First-principles data

amorphous HfO2 on amorphous InGaZnO4, Hf atom (bonded to 6 O at 2.01 to 2.23 Å; 2.3 Å from the defect's centre; 0.4 Å into the amorphous HfO2 from the interface) at an O vacancy (charge 0; 0.9 Å into the amorphous InGaZnO4 from the interface) in a stack by HSE06 (remark: one small model of the interface) → intrinsic-atomic-orbital (IAO) charge of Hf (ground state) 1.51 e
Hf0.5Zr0.5O2/SiO2/(001) Si heterostructure, Hf atom (bonded to 5 O at 1.91 to 2.21 Å and 1 H at 2.35 Å; bonded to the added H; 2.9 Å into the amorphous Hf0.5Zr0.5O2 from the SiO2/Hf0.5Zr0.5O2 interface nearest the channel's lower face) at interstitial H (charge -1; 4.7 Å into the amorphous Hf0.5Zr0.5O2 from the SiO2/Hf0.5Zr0.5O2 interface nearest the channel's lower face) in a stack by HSE06 (remark: one small model of the interface) → intrinsic-atomic-orbital (IAO) charge of Hf (ground state) 1.58 e
bilayer of a-HfO2 on top of a-Al2O3, Hf atom (bonded to 5 O at 1.89 to 2.37 Å; 1.7 Å from the defect's centre; 0.5 Å into the amorphous HfO2 from the interface) at an O vacancy (charge 0; 0.5 Å into the amorphous HfO2 from the interface) in a stack by HSE06 (remark: one small model of the interface) → intrinsic-atomic-orbital (IAO) charge of Hf (ground state) 1.34 e